Simulation summary

- a-SiO2 surface at a coverage of 4.1 OH/nm², band of the antisymmetric Hf-O stretch of O bonded to C and Hf (mixed with the O-C stretch of CH3 bonded to O; one mode per cell) at the reacting site before the step O-H* + O-Hf(OMe)3* → (O)2Hf(OMe)2* + MeOH (earlier: Hf(OMe)4 monomer binds at O-H and loses OMe as MeOH), computational cell 1.5 nm² in area: r²SCAN+rVV10 (remark: such values missed their lab check in r2SCAN+rVV10; one small patch, and a learned potential made the glass; less sure, as it couples to atoms that were held) harmonic wavenumber 500 cm-1, harmonic wavenumber with D in place of H 472 cm-1
- clean Ru(0001) surface, band of the C-H stretch of CH bonded to two C and Ru (the lower in wavenumber of 2 such; 4 modes per cell) at the reacting site after the step RuCp2 → Ru(C5H5)* + C5H5*, computational cell 1.0 nm² in area: r²SCAN+rVV10 (remark: such values missed their lab check in r2SCAN+rVV10; the product may have lower forms) harmonic wavenumber (intensity-weighted mean) 3159 cm-1, anharmonic wavenumber (Morse estimate) 3028 cm-1, harmonic wavenumber with D in place of H 2338 cm-1